DFT results

1. gas-phase reaction Ca(NEt2)2 → Ca(NEt2) + NEt2: a collision-limit estimate on r2SCAN-D4//PBE0-D3(BJ) (remark: not checked against measurements) log10 of the upper limit to the high-pressure-limit rate constant (s⁻¹) at 200 °C -9.9, log10 of the upper limit to the high-pressure-limit rate constant (s⁻¹) at 300 °C -4.8, log10 of the upper limit to the high-pressure-limit rate constant (s⁻¹) at 400 °C -1.2
2. gas-phase reaction GaH3(C2H4) → GaH3 + C2H4: a collision-limit estimate on ωB97M(2)//PBE0-D3(BJ) (remark: not checked against measurements; a ligand is only loosely held; at the collision or kT/h limit) log10 of the upper limit to the high-pressure-limit rate constant (s⁻¹) at 400 °C 13.1
3. the gas-phase reaction [Sn(NEt2)2]2 → 2 Sn(NEt2)2: a collision-limit estimate on PBE0-D3(BJ) (remark: not checked against measurements) log10 of the upper limit to the high-pressure-limit rate constant (s⁻¹) at 200 °C 7.7, log10 of the upper limit to the high-pressure-limit rate constant (s⁻¹) at 300 °C 9.9, log10 of the upper limit to the high-pressure-limit rate constant (s⁻¹) at 400 °C 11.5
4. the gas-phase reaction InMe3(NH3) → InMe3 + NH3: a collision-limit estimate on PBE0-D3(BJ) (remark: not checked against measurements) log10 of the upper limit to the high-pressure-limit rate constant (s⁻¹) at 200 °C 10.3, log10 of the upper limit to the high-pressure-limit rate constant (s⁻¹) at 300 °C 11.4, log10 of the upper limit to the high-pressure-limit rate constant (s⁻¹) at 400 °C 12.2
5. gas-phase reaction [Li(NEtMe)]2 → 2 Li(NEtMe): a collision-limit estimate on CCSD(T)//PBE0-D3(BJ) (remark: not checked against measurements) log10 of the upper limit to the high-pressure-limit rate constant (s⁻¹) at 200 °C -5.6, log10 of the upper limit to the high-pressure-limit rate constant (s⁻¹) at 300 °C -1.3, log10 of the upper limit to the high-pressure-limit rate constant (s⁻¹) at 400 °C 1.8
6. gas-phase reaction Ta(NEt)I3 → Ta(NEt)I2 + I: a collision-limit estimate on PBE0-D3(BJ) (remark: not checked against measurements) log10 of the upper limit to the high-pressure-limit rate constant (s⁻¹) at 200 °C -18.9, log10 of the upper limit to the high-pressure-limit rate constant (s⁻¹) at 300 °C -12.5, log10 of the upper limit to the high-pressure-limit rate constant (s⁻¹) at 400 °C -8.0
7. gas-phase reaction Si(nPr)(OMe)3 → Si(nPr)(OMe)2 + OMe: a collision-limit estimate on ωB97M-V//PBE0-D3(BJ) (remark: not checked against measurements) log10 of the upper limit to the high-pressure-limit rate constant (s⁻¹) at 200 °C -36.9, log10 of the upper limit to the high-pressure-limit rate constant (s⁻¹) at 300 °C -27.1, log10 of the upper limit to the high-pressure-limit rate constant (s⁻¹) at 400 °C -20.2
8. gas-phase reaction Sb(OEt)3 → Sb(OEt)2 + OEt: a collision-limit estimate on r2SCAN-D4//PBE0-D3(BJ) (remark: not checked against measurements) log10 of the upper limit to the high-pressure-limit rate constant (s⁻¹) at 200 °C -13.2, log10 of the upper limit to the high-pressure-limit rate constant (s⁻¹) at 300 °C -7.4, log10 of the upper limit to the high-pressure-limit rate constant (s⁻¹) at 400 °C -3.3
9. the gas-phase reaction InMe2(dmae) → InMe2 + dmae, dmae: 2-dimethylaminoethoxo: a collision-limit estimate on r2SCAN-D4//PBE0-D3(BJ) (remark: not checked against measurements) log10 of the upper limit to the high-pressure-limit rate constant (s⁻¹) at 200 °C -18.1, log10 of the upper limit to the high-pressure-limit rate constant (s⁻¹) at 300 °C -11.4, log10 of the upper limit to the high-pressure-limit rate constant (s⁻¹) at 400 °C -6.6
10. gas-phase reaction SiMe3(NH2) → SiMe2(NH2) + Me: a collision-limit estimate on r2SCAN-D4//PBE0-D3(BJ) (remark: not checked against measurements) log10 of the upper limit to the high-pressure-limit rate constant (s⁻¹) at 200 °C -20.2, log10 of the upper limit to the high-pressure-limit rate constant (s⁻¹) at 300 °C -13.5, log10 of the upper limit to the high-pressure-limit rate constant (s⁻¹) at 400 °C -8.8
11. gas-phase reaction AlMe2(OEt) → AlMe2 + OEt: a collision-limit estimate on ωB97M(2)//PBE0-D3(BJ) (remark: not checked against measurements) log10 of the upper limit to the high-pressure-limit rate constant (s⁻¹) at 200 °C -35.2, log10 of the upper limit to the high-pressure-limit rate constant (s⁻¹) at 300 °C -25.7, log10 of the upper limit to the high-pressure-limit rate constant (s⁻¹) at 400 °C -19.0
12. gas-phase reaction P(NMe2)2 → P(NMe2) + NMe2: a collision-limit estimate on r2SCAN-D4//PBE0-D3(BJ) (remark: not checked against measurements) log10 of the upper limit to the high-pressure-limit rate constant (s⁻¹) at 200 °C -9.7, log10 of the upper limit to the high-pressure-limit rate constant (s⁻¹) at 300 °C -4.8, log10 of the upper limit to the high-pressure-limit rate constant (s⁻¹) at 400 °C -1.3
13. gas-phase reaction HfPh(OMe)3 → Hf(OMe)3 + Ph: a collision-limit estimate on ωB97M-V//PBE0-D3(BJ) (remark: not checked against measurements) log10 of the upper limit to the high-pressure-limit rate constant (s⁻¹) at 200 °C -20.3, log10 of the upper limit to the high-pressure-limit rate constant (s⁻¹) at 300 °C -13.2, log10 of the upper limit to the high-pressure-limit rate constant (s⁻¹) at 400 °C -8.2
14. gas-phase reaction FeI2 → FeI + I: a collision-limit estimate on ωB97M(2)//PBE0-D3(BJ) (remark: not checked against measurements; a ground state's spin is unsure) log10 of the upper limit to the high-pressure-limit rate constant (s⁻¹) at 200 °C -19.0, log10 of the upper limit to the high-pressure-limit rate constant (s⁻¹) at 300 °C -12.8, log10 of the upper limit to the high-pressure-limit rate constant (s⁻¹) at 400 °C -8.5
15. gas-phase reaction Cu(mmp)2 → Cu(mmp) + mmp, mmp: 1-methoxy-2-methyl-2-propoxo: a collision-limit estimate on ωB97M(2)//PBE0-D3(BJ) (remark: not checked against measurements) log10 of the upper limit to the high-pressure-limit rate constant (s⁻¹) at 200 °C -13.8, log10 of the upper limit to the high-pressure-limit rate constant (s⁻¹) at 300 °C -7.7, log10 of the upper limit to the high-pressure-limit rate constant (s⁻¹) at 400 °C -3.3
16. the gas-phase reaction Ir(allyl)(CO)3 → Ir(CO)3 + allyl: a collision-limit estimate on ωB97M(2)//PBE0-D3(BJ) (remark: not checked against measurements) log10 of the upper limit to the high-pressure-limit rate constant (s⁻¹) at 200 °C -12.7, log10 of the upper limit to the high-pressure-limit rate constant (s⁻¹) at 300 °C -7.0, log10 of the upper limit to the high-pressure-limit rate constant (s⁻¹) at 400 °C -3.0
17. gas-phase reaction SiF3(OSiH3) → SiF2(OSiH3) + F: a collision-limit estimate on ωB97M(2)//PBE0-D3(BJ) (remark: not checked against measurements) log10 of the upper limit to the high-pressure-limit rate constant (s⁻¹) at 200 °C -57.3, log10 of the upper limit to the high-pressure-limit rate constant (s⁻¹) at 300 °C -44.3, log10 of the upper limit to the high-pressure-limit rate constant (s⁻¹) at 400 °C -35.1
18. the gas-phase reaction Te(iBu)Cl → TeCl + iBu: a collision-limit estimate on ωB97M-V//PBE0-D3(BJ) (remark: not checked against measurements; spin-orbit coupling is treated only roughly) log10 of the upper limit to the high-pressure-limit rate constant (s⁻¹) at 200 °C -5.1, log10 of the upper limit to the high-pressure-limit rate constant (s⁻¹) at 300 °C -0.9, log10 of the upper limit to the high-pressure-limit rate constant (s⁻¹) at 400 °C 2.0
19. gas-phase reaction SnCpCl3 → SnCl3 + Cp: a collision-limit estimate on r2SCAN-D4//PBE0-D3(BJ) (remark: not checked against measurements) log10 of the upper limit to the high-pressure-limit rate constant (s⁻¹) at 200 °C -1.8, log10 of the upper limit to the high-pressure-limit rate constant (s⁻¹) at 300 °C 2.0, log10 of the upper limit to the high-pressure-limit rate constant (s⁻¹) at 400 °C 4.6
20. gas-phase reaction V(vinyl)4 → V(vinyl)3 + vinyl: a collision-limit estimate on CCSD(T)//PBE0-D3(BJ) (remark: not checked against measurements) log10 of the upper limit to the high-pressure-limit rate constant (s⁻¹) at 200 °C -5.1, log10 of the upper limit to the high-pressure-limit rate constant (s⁻¹) at 300 °C -0.8, log10 of the upper limit to the high-pressure-limit rate constant (s⁻¹) at 400 °C 2.1
21. gas-phase reaction SiMe3(OPh) → SiMe3 + OPh: a collision-limit estimate on ωB97M-V//PBE0-D3(BJ) (remark: not checked against measurements) log10 of the upper limit to the high-pressure-limit rate constant (s⁻¹) at 200 °C -27.9, log10 of the upper limit to the high-pressure-limit rate constant (s⁻¹) at 300 °C -19.6, log10 of the upper limit to the high-pressure-limit rate constant (s⁻¹) at 400 °C -13.8
22. gas-phase reaction Si(NMe2)3(OMe) → Si(NMe2)2(OMe) + NMe2: a collision-limit estimate on PBE0-D3(BJ) (remark: not checked against measurements) log10 of the upper limit to the high-pressure-limit rate constant (s⁻¹) at 200 °C -23.0, log10 of the upper limit to the high-pressure-limit rate constant (s⁻¹) at 300 °C -15.4, log10 of the upper limit to the high-pressure-limit rate constant (s⁻¹) at 400 °C -10.1
23. gas-phase reaction Ta(NEt)H3 → Ta(NEt)H2 + H: a collision-limit estimate on ωB97M(2)//PBE0-D3(BJ) (remark: not checked against measurements) log10 of the upper limit to the high-pressure-limit rate constant (s⁻¹) at 200 °C -20.5, log10 of the upper limit to the high-pressure-limit rate constant (s⁻¹) at 300 °C -14.0, log10 of the upper limit to the high-pressure-limit rate constant (s⁻¹) at 400 °C -9.4
24. gas-phase reaction Ga(NHtBu)3 → Ga(NHtBu)2 + NHtBu: a collision-limit estimate on r2SCAN-D4//PBE0-D3(BJ) (remark: not checked against measurements) log10 of the upper limit to the high-pressure-limit rate constant (s⁻¹) at 200 °C -13.5, log10 of the upper limit to the high-pressure-limit rate constant (s⁻¹) at 300 °C -7.5, log10 of the upper limit to the high-pressure-limit rate constant (s⁻¹) at 400 °C -3.3
25. gas-phase reaction [LuI3]2 → 2 LuI3: a collision-limit estimate on ωB97M-V//PBE0-D3(BJ) (remark: not checked against measurements) log10 of the upper limit to the high-pressure-limit rate constant (s⁻¹) at 200 °C -3.3, log10 of the upper limit to the high-pressure-limit rate constant (s⁻¹) at 300 °C 0.7, log10 of the upper limit to the high-pressure-limit rate constant (s⁻¹) at 400 °C 3.5
26. gas-phase reaction SiH2Br2 → SiH2Br + Br: a collision-limit estimate on CCSD(T)//PBE0-D3(BJ) (remark: not checked against measurements) log10 of the upper limit to the high-pressure-limit rate constant (s⁻¹) at 200 °C -25.2, log10 of the upper limit to the high-pressure-limit rate constant (s⁻¹) at 300 °C -17.9, log10 of the upper limit to the high-pressure-limit rate constant (s⁻¹) at 400 °C -12.7
27. the gas-phase reaction GeEtCl3 → GeCl3 + Et: a collision-limit estimate on ωB97M-V//PBE0-D3(BJ) (remark: not checked against measurements) log10 of the upper limit to the high-pressure-limit rate constant (s⁻¹) at 200 °C -15.1, log10 of the upper limit to the high-pressure-limit rate constant (s⁻¹) at 300 °C -9.0, log10 of the upper limit to the high-pressure-limit rate constant (s⁻¹) at 400 °C -4.7
28. gas-phase reaction SbMe2(OEt) → SbMe2 + OEt: a collision-limit estimate on PBE0-D3(BJ) (remark: not checked against measurements) log10 of the upper limit to the high-pressure-limit rate constant (s⁻¹) at 200 °C -10.7, log10 of the upper limit to the high-pressure-limit rate constant (s⁻¹) at 300 °C -5.4, log10 of the upper limit to the high-pressure-limit rate constant (s⁻¹) at 400 °C -1.7
29. gas-phase reaction Zn(tBu)Cl → ZnCl + tBu: a collision-limit estimate on PBE0-D3(BJ) (remark: not checked against measurements) log10 of the upper limit to the high-pressure-limit rate constant (s⁻¹) at 200 °C -6.9, log10 of the upper limit to the high-pressure-limit rate constant (s⁻¹) at 300 °C -2.3, log10 of the upper limit to the high-pressure-limit rate constant (s⁻¹) at 400 °C 0.9
30. gas-phase reaction TiI(OMe)3 → TiI(OMe)2 + OMe: a collision-limit estimate on PBE0-D3(BJ) (remark: not checked against measurements) log10 of the upper limit to the high-pressure-limit rate constant (s⁻¹) at 200 °C -21.7, log10 of the upper limit to the high-pressure-limit rate constant (s⁻¹) at 300 °C -14.5, log10 of the upper limit to the high-pressure-limit rate constant (s⁻¹) at 400 °C -9.4
31. gas-phase reaction IrBr2 → IrBr + Br: a collision-limit estimate on PBE0-D3(BJ) (remark: not checked against measurements; spin-orbit coupling is treated only roughly) log10 of the upper limit to the high-pressure-limit rate constant (s⁻¹) at 200 °C -21.4, log10 of the upper limit to the high-pressure-limit rate constant (s⁻¹) at 300 °C -14.7, log10 of the upper limit to the high-pressure-limit rate constant (s⁻¹) at 400 °C -10.0
32. the gas-phase reaction HfCl4(NHMe2) → HfCl4 + HNMe2: a collision-limit estimate on ωB97M-V//PBE0-D3(BJ) (remark: not checked against measurements) log10 of the upper limit to the high-pressure-limit rate constant (s⁻¹) at 200 °C 6.2, log10 of the upper limit to the high-pressure-limit rate constant (s⁻¹) at 300 °C 8.2, log10 of the upper limit to the high-pressure-limit rate constant (s⁻¹) at 400 °C 9.7